Simulation summary

According to MACE-MPA-0 (machine-learned potential), Pd<sub>6</sub>Cu<sub>2</sub>Ge [P-62m] has an elastic stiffness coefficient c<sub>44</sub> of 52.86 GPa, a Poisson's ratio (Voigt–Reuss–Hill average) of 0.372, a longitudinal wave velocity of the polycrystalline aggregate of 4.327 km s⁻¹, a transverse elastic wave velocity in the polycrystal of 1.956 km s⁻¹ and a Debye temperature from elastic constants of 268.3 K. According to PET-OMat-S (machine-learned potential), FeIr<sub>2</sub>Rh [I4/mmm] has an elastic stiffness coefficient c<sub>44</sub> of 223.8 GPa, a Poisson's ratio (Voigt–Reuss–Hill average) of 0.113, a longitudinal wave velocity of the polycrystalline aggregate of 4.841 km s⁻¹, a transverse elastic wave velocity in the polycrystal of 3.197 km s⁻¹ and a Debye temperature from elastic constants of 438.1 K. At the PET-OMAD-S+D3(BJ) (machine-learned potential) level, Be4CdTe5 [I-4m2] shows an elastic stiffness coefficient c<sub>44</sub> of 38.29 GPa, a Poisson's ratio (Voigt–Reuss–Hill average) of 0.276, a longitudinal wave velocity of the polycrystalline aggregate of 4.218 km s⁻¹, a transverse elastic wave velocity in the polycrystal of 2.346 km s⁻¹ and a Debye temperature from elastic constants of 272.2 K. According to MACE-MPA-0 (machine-learned potential), Sc<sub>2</sub>GeTe [P6<sub>3</sub>/mmc] has an elastic stiffness coefficient c<sub>44</sub> of 57.21 GPa, a Poisson's ratio (Voigt–Reuss–Hill average) of 0.224, a longitudinal wave velocity of the polycrystalline aggregate of 4.938 km s⁻¹, a transverse elastic wave velocity in the polycrystal of 2.946 km s⁻¹ and a Debye temperature from elastic constants of 339.4 K. According to PET-OMat-S (machine-learned potential), Co<sub>4</sub>PtNi [P6/mmm] has an elastic stiffness coefficient c<sub>44</sub> of 38.52 GPa, a Poisson's ratio (Voigt–Reuss–Hill average) of 0.333, a longitudinal wave velocity of the polycrystalline aggregate of 5.024 km s⁻¹, a transverse elastic wave velocity in the polycrystal of 2.515 km s⁻¹ and a Debye temperature from elastic constants of 368.0 K. According to SevenNet-0 (machine-learned potential), Y2NiZn [P4/mmm] has an elastic stiffness coefficient c<sub>44</sub> of 14.69 GPa, a Poisson's ratio (Voigt–Reuss–Hill average) of 0.367, a longitudinal wave velocity of the polycrystalline aggregate of 3.896 km s⁻¹, a transverse elastic wave velocity in the polycrystal of 1.784 km s⁻¹ and a Debye temperature from elastic constants of 216.0 K. At the HSEsol level, CsK2I3 [I4/mmm] shows an elastic stiffness coefficient c<sub>44</sub> of 2.94 GPa, a Poisson's ratio (Voigt–Reuss–Hill average) of 0.294, a longitudinal wave velocity of the polycrystalline aggregate of 2.323 km s⁻¹, a transverse elastic wave velocity in the polycrystal of 1.255 km s⁻¹ and a Debye temperature from elastic constants of 114.6 K. According to PET-MAD-S 1.6 (machine-learned potential), NbVRu<sub>2</sub> [P4/mmm] has an elastic stiffness coefficient c<sub>44</sub> of 37.16 GPa, a Poisson's ratio (Voigt–Reuss–Hill average) of 0.374, a longitudinal wave velocity of the polycrystalline aggregate of 5.175 km s⁻¹, a transverse elastic wave velocity in the polycrystal of 2.323 km s⁻¹ and a Debye temperature from elastic constants of 318.3 K. At the MACE-MPA-0 (machine-learned potential) level, KMnSbI<sub>6</sub> [P312] shows an elastic stiffness coefficient c<sub>44</sub> of 3.62 GPa, a Poisson's ratio (Voigt–Reuss–Hill average) of 0.303, a longitudinal wave velocity of the polycrystalline aggregate of 2.034 km s⁻¹, a transverse elastic wave velocity in the polycrystal of 1.081 km s⁻¹ and a Debye temperature from elastic constants of 101.0 K. At the PET-OMat-S (machine-learned potential) level, Mg3Ir2PtIn3 [P-62m] shows an elastic stiffness coefficient c<sub>44</sub> of 37.42 GPa, a Poisson's ratio (Voigt–Reuss–Hill average) of 0.340, a longitudinal wave velocity of the polycrystalline aggregate of 3.783 km s⁻¹, a transverse elastic wave velocity in the polycrystal of 1.865 km s⁻¹ and a Debye temperature from elastic constants of 236.5 K. At the r2SCAN+D3(BJ) level, ordered Hf<sub>0.25</sub>Zr<sub>0.75</sub>Se<sub>2</sub> [R-3m] shows an elastic stiffness coefficient c<sub>44</sub> of 4.18 GPa, a formation energy referenced to the R-3m phases of ZrSe<sub>2</sub> and HfSe<sub>2</sub> of 0.566 meV/atom and a Poisson's ratio (Voigt–Reuss–Hill average) of 0.278. According to PET-MAD-S 1.6 (machine-learned potential), Hf<sub>4</sub>VC<sub>5</sub> [I4/mmm] has an elastic stiffness coefficient c<sub>44</sub> of 145.3 GPa, a Poisson's ratio (Voigt–Reuss–Hill average) of 0.206, a longitudinal wave velocity of the polycrystalline aggregate of 6.284 km s⁻¹, a transverse elastic wave velocity in the polycrystal of 3.824 km s⁻¹ and a Debye temperature from elastic constants of 551.8 K. At the SevenNet-0 (machine-learned potential) level, CsLaTe<sub>2</sub> [R-3m] shows an elastic stiffness coefficient c<sub>44</sub> of 8.15 GPa, a Poisson's ratio (Voigt–Reuss–Hill average) of 0.309, a longitudinal wave velocity of the polycrystalline aggregate of 2.522 km s⁻¹, a transverse elastic wave velocity in the polycrystal of 1.327 km s⁻¹ and a Debye temperature from elastic constants of 125.0 K. According to SevenNet-0 (machine-learned potential), MgBePb<sub>2</sub>P<sub>4</sub> [I-4] has an elastic stiffness coefficient c<sub>44</sub> of 15.71 GPa, a maximum zone-centre phonon frequency ω<sub>max</sub> of the modelled cell of 490.4 cm-1, a Poisson's ratio (Voigt–Reuss–Hill average) of 0.409, a longitudinal wave velocity of the polycrystalline aggregate of 3.689 km s⁻¹, a transverse elastic wave velocity in the polycrystal of 1.445 km s⁻¹ and a Debye temperature from elastic constants of 167.8 K. At the PBEsol level, RbCdSbCl<sub>6</sub> [P312] shows an elastic stiffness coefficient c<sub>44</sub> of 6.20 GPa, a Poisson's ratio (Voigt–Reuss–Hill average) of 0.343, a longitudinal wave velocity of the polycrystalline aggregate of 2.634 km s⁻¹, a transverse elastic wave velocity in the polycrystal of 1.287 km s⁻¹ and a Debye temperature from elastic constants of 135.1 K. According to PET-OMat-S (machine-learned potential), ordered Mg<sub>0.25</sub>Cd<sub>0.5</sub>Hg<sub>0.25</sub>Te [R3m] has an elastic stiffness coefficient c<sub>44</sub> of 11.21 GPa, a Poisson's ratio (Voigt–Reuss–Hill average) of 0.332, a longitudinal wave velocity of the polycrystalline aggregate of 3.041 km s⁻¹, a transverse elastic wave velocity in the polycrystal of 1.526 km s⁻¹ and a Debye temperature from elastic constants of 154.3 K.